r2SCAN+rVV10 predicts that a parallel-plate capacitor of wurtzite-type Al0.86Sc0.14N(0001) with both Ir(111) plates grounded (8 cation planes thick, ordered alloy with zigzag chains of the rarer cation, fcc Ir strained to fit the film, abrupt single-domain model, at the interface that the polarization points toward) (remark: not checked against measurements) has an out-of-plane separation Δz between the film's outermost cations and the electrode's terminating plane of 2.40 Å, a buckling of the interfacial electrode plane of 0.20 Å, a net Bader charge on the half of the electrode adjacent to the interface of -5.93 e/nm², an average net Bader charge of the outermost N in the film of -2.28 e and a z(outermost N) − z(outermost cations) in the film (z pointing outward) of -0.26 Å.

r2SCAN+rVV10 gives a short-circuited capacitor of tetragonal P4mm PbTiO3 (001) between a SrO-terminated SrRuO3(001) bottom electrode and a Pt(001) top electrode (17 cation planes thick, ending in TiO2, cubic perovskite SrRuO3 and fcc Pt strained to fit the film, abrupt single-domain model, polarized away from the top interface, reached by spontaneous reversal from the opposite polarity, at the interface that the polarization points toward) (remark: not checked against measurements; the film reconstructed here) an out-of-plane separation Δz between the film's outermost cations and the electrode's terminating plane of 1.94 Å, a buckling of the interfacial electrode plane of 0.29 Å, a net Bader charge on the half of the electrode adjacent to the interface of -0.17 e/nm², an average net Bader charge of the outermost O in the film of -1.29 e and a z(outermost O) − z(outermost cations) in the film (z pointing outward) of -0.20 Å.